formula  system  theory  remark  result
amorphous multicomponent oxide with In, Ga and Zn cations in a mole ratio of 1:3:2  12 In atoms, no defects, quench #1  DFT (r2SCAN)  such values missed their lab check, which had only other elements; a learned potential made the glass  all-site mean magnitude of C_Q (e²qQ/h) for ¹¹⁵In 251 MHz; mean absolute ¹¹⁵In C_Q of the 8 InO5 sites 260 MHz; mean absolute ¹¹⁵In C_Q of the 3 InO6 sites 220 MHz
a-InGaO (In:Ga = 3:1)  54 In atoms, no defects, quench #2  DFT (r2SCAN)  such values missed their lab check, which had only other elements; a learned potential made the glass  all-site mean magnitude of C_Q (e²qQ/h) for ¹¹⁵In 219 MHz; mean absolute ¹¹⁵In C_Q of the 20 InO5 sites 236 MHz; mean absolute ¹¹⁵In C_Q of the 31 InO6 sites 199 MHz
amorphous multicomponent oxide with In, Ga and Zn cations in a mole ratio of 4:1:1  pristine  HSE06 on r²SCAN geometries  such values missed their lab check, which had only other elements; a learned potential made the glass  mean absolute ¹¹⁵In quadrupolar coupling constant C_Q averaged over 4 quenched samples 209 MHz; lower end of the range of mean ¹¹⁵In C_Q magnitudes across 4 quenched samples 205 MHz; ¹¹⁵In ⟨abs(C_Q)⟩ (max over 4 quenched cells) 219 MHz; scatter (1σ) of the mean size of the quadrupole coupling C_Q of ¹¹⁵In (over 4 quenched samples) 7 MHz
a-InGaZnO<sub>4</sub> model prepared by cooling at 270 K/ps  24 In atoms, no defects, quench #8  r²SCAN with semicore states  such values missed their lab check, which had only other elements; a learned potential made the glass  all-site mean magnitude of C_Q (e²qQ/h) for ¹¹⁵In 219 MHz; mean absolute ¹¹⁵In C_Q of the 15 InO5 sites 231 MHz; mean absolute ¹¹⁵In C_Q of the 9 InO6 sites 197 MHz
a-InGaO (In:Ga = 1:1)  36 In atoms, no defects, quench #2  r²SCAN with semicore states  such values missed their lab check, which had only other elements; a learned potential made the glass  all-site mean magnitude of C_Q (e²qQ/h) for ¹¹⁵In 235 MHz; mean absolute ¹¹⁵In C_Q of the 13 InO5 sites 238 MHz; mean absolute ¹¹⁵In C_Q of the 23 InO6 sites 234 MHz
amorphous multicomponent oxide with In, Ga and Zn cations in a mole ratio of 1:3:6  pristine  r²SCAN with semicore states  such values missed their lab check, which had only other elements; a learned potential made the glass  mean absolute ¹¹⁵In quadrupolar coupling constant C_Q averaged over 4 quenched samples 240 MHz; lower end of the range of mean ¹¹⁵In C_Q magnitudes across 4 quenched samples 204 MHz; ¹¹⁵In ⟨abs(C_Q)⟩ (max over 4 quenched cells) 286 MHz; scatter (1σ) of the mean size of the quadrupole coupling C_Q of ¹¹⁵In (over 4 quenched samples) 40 MHz
a-InZnO (In:Zn = 1:3)  18 In atoms, no defects, quench #2  HSE06 on r²SCAN geometries  such values missed their lab check, which had only other elements; a learned potential made the glass  all-site mean magnitude of C_Q (e²qQ/h) for ¹¹⁵In 202 MHz; mean absolute ¹¹⁵In C_Q of the 10 InO5 sites 226 MHz; mean absolute ¹¹⁵In C_Q of the 8 InO6 sites 171 MHz
amorphous multicomponent oxide with In, Ga and Zn cations in a mole ratio of 3:1:2  36 In atoms, no defects, quench #5  LAK on r²SCAN geometries  such values missed their lab check, which had only other elements; a learned potential made the glass  all-site mean magnitude of C_Q (e²qQ/h) for ¹¹⁵In 194 MHz; mean absolute ¹¹⁵In C_Q of the 4 InO4 sites 238 MHz; mean absolute ¹¹⁵In C_Q of the 20 InO5 sites 192 MHz; mean absolute ¹¹⁵In C_Q of the 12 InO6 sites 184 MHz
amorphous In-Ga oxide (In:Ga = 1:5)  12 In atoms, defect-free, quenched sample 2  LAK on r²SCAN geometries  such values missed their lab check, which had only other elements; a learned potential made the glass  all-site mean magnitude of C_Q (e²qQ/h) for ¹¹⁵In 231 MHz; mean absolute ¹¹⁵In C_Q of the 3 InO5 sites 222 MHz; mean absolute ¹¹⁵In C_Q of the 9 InO6 sites 234 MHz
a-InZnO (In:Zn = 1:1)  pristine  LAK on r²SCAN geometries  such values missed their lab check, which had only other elements; a learned potential made the glass  mean absolute ¹¹⁵In quadrupolar coupling constant C_Q averaged over 4 quenched samples 200 MHz; lower end of the range of mean ¹¹⁵In C_Q magnitudes across 4 quenched samples 195 MHz; ¹¹⁵In ⟨abs(C_Q)⟩ (max over 4 quenched cells) 203 MHz; scatter (1σ) of the mean size of the quadrupole coupling C_Q of ¹¹⁵In (over 4 quenched samples) 4 MHz